First-principles data

crystal; space group; theory; mass density [g/cm3]
Sr₃Au intermetallic; Cmcm; r2SCAN+rVV10; 4.72
La₂O₂(SeO₃); Pc; r²SCAN; 5.35